First-principles data

Formula	Symmetry	System	Method	Remark	Result	experimental value
In3Ga4AlAs8	Pm	-1% biaxial strain in the (010) plane	r²SCAN+rVV10	-	calculated direct band gap 0.400 eV	-
orthorhombic Cr3Fe5	Cmmm, #65	-	optPBE-vdW	doubtful	D(E) averaged from about 0.2 eV below to about 0.2 eV above EF 1.104 states/eV per atom; spin polarization P close to the Fermi level -19.10 %; maximum site-projected spin moment 1.161 Bohr magnetons	-
tetragonal Gd4BiSbS4	P4/mmm, #123	-	PBEsol	-	net magnetic moment μ 2.77 μ_B/atom	-
Cd5S2Se2Te	C2/m	-	PET-OMAD-S (machine-learned potential)	-	G_VRH 29.05 GPa; polycrystalline Young's modulus (Hill) 75.37 GPa; Hill-averaged Poisson ratio 0.297; longitudinal sound speed in the polycrystalline material 3.851 km/s; speed of sound (shear waves, polycrystal) 2.069 km/s; Debye temperature (elastic) 244.3 K	-
rhombohedral Ti2Co3Al	R-3m, #166	-	r²SCAN	-	D(E) averaged from about 0.2 eV below to about 0.2 eV above EF 0.855 states/eV per atom; G_VRH 105.8 GPa; polycrystalline Young's modulus (Hill) 269.6 GPa; C11 370.7 GPa; C12 107.3 GPa; C13 123.7 GPa	-
triclinic MgCdCoAs2O8	P1, #1	-	PBEsol	-	maximum site-projected spin moment 2.571 Bohr magnetons	-
Ag2Fe2TiSe6	P-31m	-	PBEsol	-	net magnetic moment μ 0.13 μ_B/atom	-
trigonal Ca2MnS3	P-3m1, #164	lattice parameters set to Ca2MgS3 values	PBEsol	-	C33 112.6 GPa; C44 40.17 GPa; maximum site-projected spin moment 4.307 Bohr magnetons; Hill-averaged Poisson ratio 0.259; longitudinal sound speed in the polycrystalline material 6.084 km/s; speed of sound (shear waves, polycrystal) 3.468 km/s	-
trigonal CoNiCu	P3m1, #156	-	MACE-MPA-0 (machine-learned potential)	-	formation energy from the elements 0.06 eV per atom	-
InB3N4	Amm2	-	PBEsol	-	formation energy from the elements -0.40 eV per atom	-
monoclinic IrPt5	C2/m, #12	at 4 GPa	HSE06	-	V/N 14.8 Å^3/atom	-
orthorhombic ordered Ba0.25Sr0.75O2	Fmmm, #69	-3% [001] uniaxial strain, lateral dimensions fixed	G0W0+BSE	-	ground-state direct-exciton binding energy 1.930 eV; refractive index at 589 nm including excitonic effects 1.724	-
monoclinic Ta2NbAsO10	Cm, #8	-	SCAN	doubtful	harmonic average of the effective mass of holes over crystal directions 2.091 mₑ	-
trigonal Fe9Al2Pt	P-3m1, #164	-	PET-OMat-S (machine-learned potential)	-	formation energy from the elements -0.14 eV per atom	-
rhombohedral Mg3Al2S6	R3, #146	-	HSE06	-	V/N 23.0 Å^3/atom	-
trigonal Al3B3N3SbP2	P31m, #157	+1.5% (0001) biaxial strain, out-of-plane dimension fixed	GW (G₀W₀@HSE06)	-	calculated direct band gap 1.702 eV; median energy of optical excitations 6.891 eV	-
tetragonal MoB	I41/amd, #141	uniaxial strain ε = +2% along [001]	vdW-DF2	-	D(E) averaged from about 0.2 eV below to about 0.2 eV above EF 0.388 states/eV per atom; strain energy 4.695 meV atom⁻¹; σ (uniaxial, tension positive) 6.810 GPa	-
cubic Sc2Ni2S7	Fd-3m, #227	-	PET-OMAD-S (machine-learned potential)	-	lowest zone-center optical phonon frequency (negative if imaginary) 75.68 cm⁻¹	-
monoclinic GeIBr2	C2/m, #12	-	PET-OMAD-S+D3(BJ) (machine-learned potential)	-	lowest zone-center optical phonon frequency (negative if imaginary) 17.10 cm⁻¹	-
orthorhombic PtNO2F6	Cmmm, #65	uniaxial strain ε = -0.8% along [010]	r²SCAN+D3(BJ)	-	unit-cell parameter a 6.550 angstrom; cell length b 6.822 angstrom; lattice parameter c 5.560 angstrom; ρ 4.746 g/cm3; mean nearest-neighbour (NN) spacing 1.672 angstrom; minimum distance from F to its nearest neighbors 1.893 angstrom	-
monoclinic Ag2Sb2MnTe6	C2/m, #12	-	r²SCAN+rVV10	-	V/N 28.2 Å^3/atom	-
rhombohedral GaBAs2	R3m, #160	-	PBEsol	-	C44 54.04 GPa; Hill-averaged Poisson ratio 0.226; empirically estimated Vickers hardness 9.341 GPa; longitudinal sound speed in the polycrystalline material 5.733 km/s; speed of sound (shear waves, polycrystal) 3.409 km/s; Debye temperature (elastic) 429.1 K	-
hexagonal TiCo6Ge6	P6/mmm, #191	uniaxial strain ε = -2.25% along [0001]	OFR2	-	D(E) averaged from about 0.4 eV below to about 0.4 eV above EF 0.671 states/eV per atom	-
Ti3MoCo2Si3	Amm2	+2% biaxial strain in the (001) plane, other dimensions held	PBEsol	-	D(E) averaged from about 0.2 eV below to about 0.2 eV above EF 0.604 states/eV per atom; strain energy 14.27 meV atom⁻¹; mean in-plane stress σ∥ (positive = tensile) 8.151 GPa	-
tetragonal SiPd2	I4/mmm, #139	sheared by +3.38% between the [100] and [001] axes	r²SCAN	doubtful	Fermi-surface average of vF 8.265 10⁵ m/s	-
BaMoF6	R-3	+1.12% shear strain between [11-20] and [0001]	r²SCAN	-	spin polarization P close to the Fermi level 100 %; maximum site-projected spin moment 1.742 Bohr magnetons	-
CdSe	Fm-3m	+0.75% uniaxial strain along [001]	MS2	-	D(E) averaged from about 0.2 eV below to about 0.2 eV above EF 0.228 states/eV per atom; Fermi-surface average of vF 3.428 10⁵ m/s; strain energy 0.348 meV atom⁻¹; σ (uniaxial, tension positive) 0.671 GPa	-
hexagonal TaCrGe	P-62m, #189	-	PBEsol	-	V/N 14.2 Å^3/atom	-
hexagonal Hf3GeC2	P63/mmc, #194	-	BEEF-vdW	-	D(E) averaged from about 0.4 eV below to about 0.4 eV above EF 0.268 states/eV per atom	-
cubic MnAl	Pm-3m, #221	uniaxial strain ε = -1.5% along [111]	LDA	-	D(E) averaged from about 0.2 eV below to about 0.2 eV above EF 1.109 states/eV per atom; Fermi-surface average of vF 2.688 10⁵ m/s; spin polarization P close to the Fermi level -81.95 %; maximum site-projected spin moment 1.713 Bohr magnetons; strain energy 2.540 meV atom⁻¹; σ (uniaxial, tension positive) -4.723 GPa	unstrained MnAl (τ, P4/mmm): ordered moment = 1.94 μB (for Mn)
monoclinic CSe2	C2/c, #15	-	DD-r²SCANH	-	calculated direct band gap 3.501 eV	-
triclinic ordered Ta1.5Nb0.5O5	P1, #1	uniaxial strain ε = -3% along [100]	PBEsol	-	calculated direct band gap 3.052 eV	-